nonpolar o-phase (Pbcn) Hf0.5Zr0.5O2 (100) film with 6 layers of metal ions and vacuum on both sides, Miller indices referred to a 4.9 × 5.7 × 5.2 Å cell, alternating Hf and Zr planes, 2 H2O adsorbed per 30 Å² cell on each surface by r2SCAN+rVV10 (remark: not checked against measurements) → bulk-referenced out-of-plane strain between cation planes 1 and 2 (labeled from the surface, two-face average) 0.2 %, bulk-referenced out-of-plane strain between cation planes 2 and 3 (labeled from the surface, two-face average) -0.1 %, bulk-referenced out-of-plane strain between cation planes 3 and 4 (labeled from the surface, two-face average) 0.0 %
a free-standing (011) film of 8 cation layers cut from monoclinic (P21/c) HfO2, with 3 × (O added as a peroxide) on each face per 37 Å² cell by r2SCAN+rVV10 (remark: not checked against measurements) → interlayer relaxation between cation layers 1 and 2 relative to the bulk (numbered from the surface with the higher vacuum level) -0.8 %, interlayer relaxation between cation layers 2 and 3 relative to the bulk (numbered from the surface with the higher vacuum level) -1.8 %, interlayer relaxation between cation layers 3 and 4 relative to the bulk (numbered from the surface with the higher vacuum level) 0.7 %, interlayer relaxation between cation layers 4 and 5 relative to the bulk (numbered from the surface with the higher vacuum level) -0.3 %, interlayer relaxation between cation layers 5 and 6 relative to the bulk (numbered from the surface with the higher vacuum level) 2.5 %, interlayer relaxation between cation layers 6 and 7 relative to the bulk (numbered from the surface with the higher vacuum level) -0.3 %